Co4MoNb (space group C2/m, No. 12)
functional: MACE-MPA-0 (machine-learned potential)
heat of formation: 0.0 eV atom⁻¹

BeN2Si (space group P3m1, No. 156)
functional: DFT (PBEsol)
energy relative to the Pna21 ordering: 167.7 meV/atom

CHf2S MAX phase (space group P6_3/mmc, No. 194), (0001) in-plane biaxial strain of -2%
functional: r2SCAN meta-GGA
out-of-plane strain normal to (0001): 1.311 %

Au4Li3Ni2 (space group C2/m, No. 12)
functional: PET-OMat-S (machine-learned potential)
heat of formation: -0.3 eV atom⁻¹

PbGeSeO6 (space group P312), +0.75% uniaxial strain along [0001]
functional: HSE06 hybrid DFT
a-axis lattice constant: 4.905 Å
cell parameter along the c axis: 5.559 Å
crystallographic density D_x: 6.520 g/cm^3
⟨d_NN⟩: 1.893 Å
shortest Pb nearest-neighbour distance: 2.565 Å
maximum distance from Pb to its first-shell neighbors: 2.565 Å

Ti4CrMoCo2 (space group P4/mmm)
functional: MS-B86bl
mean density of states in a window of roughly ±0.2 eV centred on E_F: 0.792 states/eV per atom
spin polarisation in the vicinity of the Fermi level: -26.20 %
maximum spin magnetic moment on a single atom: 2.069 μB

MoW (space group Fd-3m, No. 227)
functional: HSE06 hybrid DFT
calculated band-gap energy: 0.0 eV

Se2SrTe (space group P4mm, No. 99)
functional: RPA@r2SCAN
remark: doubtful: it includes the strain energy of another functional's geometry
heat of formation: -1.0 eV atom⁻¹

L12 Cu3Pd, -0.75% [110] uniaxial strain
functional: OFR2
remark: doubtful: the k-mesh, or the interpolation on it, may be too coarse
mean density of states in a window of roughly ±0.2 eV centred on E_F: 0.380 states/eV per atom
average Fermi velocity: 6.948 10⁵ m/s

Hg2Mg2SSe3 (space group P3m1, No. 156)
functional: MS1
heat of formation: -0.8 eV atom⁻¹

FeNi4 (space group I4/m, No. 87)
functional: r2SCAN meta-GGA
remark: without LO-TO splitting
highest Γ-point phonon frequency: 266 1/cm

CdN2Zr (space group I4_1/amd, No. 141)
functional: HSE06 hybrid DFT
calculated band-gap energy: 1.5 eV